Calculations on BaInBi in P3m1 with r2SCAN meta-GGA (remark: doubtful) yield an electron effective mass of 0.18 electron masses.

Calculations on RuNi2Cu in P-6m2 with HSE03 yield a volume of 11.7 Å³ per atom.

As measured, In2O3 (bixbyite, Ia-3) has a band gap of 2.75 eV (indirect). Calculations on In2O3 in Pmma with HSE06 hybrid DFT yield a computed band gap of 1.64 eV.

Calculations on K2NaOBr in P4/mmm with DFT-LDA yield a formation energy of -1.69 eV per atom.

Calculations on Mg2Zn3O5 in R-3m with rigid-ion Morse (force field) yield a volume of 9.2 Å³ per atom.

With DFT (PBEsol), we obtain for CsLi2SbBr6 in R-3 a volume of 35.1 Å³ per atom.

With vdW-DF-cx, we obtain for WNi2 in Immm a volume of 12.1 Å³ per atom.

Calculations on Sr2LaAl9 in R-3m with PET-OMat-S (machine-learned potential) yield a bulk modulus of 57 GPa.

Calculations on CdZn3S2Te2 in R3m with HSE06 hybrid DFT yield a computed band gap of 0.71 eV.

Calculations on Ti4Pt4GeSi3 in I-42m with DFT (PBEsol) yield an elastic Debye temperature of 360.5 K.

With DFT-LDA, we obtain for Mg3ZnO4 in Pm-3m a computed band gap of 2.55 eV.

Calculations on HfMoSi in Ima2 with PET-OMat-S (machine-learned potential) (remark: without LO-TO splitting) yield a highest zone-center phonon of 383 cm⁻¹.